Calculated properties

At the harmonic transition-state theory on RPBE//rev-vdW-DF2 level, the reaction Ir(acac)3* → Ir(CH3C(O)CC(CH3)O)(acac)2* + H* on Ir(211) precovered with 1.1 acac per nm² (1.82 nm² cell, acac: acetylacetonate) (remark: any barrier to entering the layer is left out; may be too fast, as any rise to the separated fragments isn't counted) shows a decadic logarithm of the reactive sticking coefficient at 300 °C in the absence of blocking by the layer of -24.2. At the harmonic transition-state theory on rev-vdW-DF2 level, the reaction Ru(Me-amd)2(CO)2* → Ru(Me-amd)2(CO)* + CO* on Ru(10-15) precovered with 5.9 CO per nm² (1.69 nm² cell, Me-amd: N,N'-dimethylacetamidinate) (remark: this method missed its lab check on clean surfaces' barriers; the saddle has no imaginary mode on a rigid slab; any barrier to entering the layer is left out; may be too fast, as any rise to the separated fragments isn't counted) shows a decadic logarithm of the reactive sticking coefficient at 300 °C in the absence of blocking by the layer of 0.0. According to harmonic transition-state theory on RPBE//rev-vdW-DF2, the reaction Mo(N(CH3)2)4* → Mo(N(CH3)2)3* + N(CH3)2* on Mo(321) precovered with 5.4 CH3 per nm² (1.67 nm² cell) (remark: the layer rearranges into a higher form than its reference, and a lower one may exist; the search may have missed a lower arrangement of the layer; may be too fast, as any rise to the separated fragments isn't counted) has a decadic logarithm of the reactive sticking coefficient at 300 °C in the absence of blocking by the layer of -32.3. According to harmonic transition-state theory on rev-vdW-DF2, the reaction Ni(CH2CHCH2)(Cp)* → Ni(CH2CCH2)(Cp)* + H* on Ni-terminated δ-Ni2Si(100) (axes b < a < c) precovered with 1.9 CH2CHCH2 per nm² (1.05 nm² cell) (remark: this method missed its lab check on clean surfaces' barriers; the layer rearranges into a higher form than its reference, and a lower one may exist; close to its periodic image, so may depend on the cell's size; DFT didn't follow the whole path; may be too fast, as any rise to the separated fragments isn't counted) has a decadic logarithm of the reactive sticking coefficient at 300 °C in the absence of blocking by the layer of 0.0.